Simulation summary

| formula | space group | method | relative energy vs. the P3221 polymorph [meV atom⁻¹] |
|---|---|---|---|
| montroydite (HgO) | Pnma, no. 62 | rev-vdW-DF2 | -1.17 |